First-principles data

Task: estimate the DFT (r2SCAN) result for SnMgGe2N4 in Cm.
Answer: ⟨dNN⟩ (Mg site, 3-fold coordination) 2.095 angstrom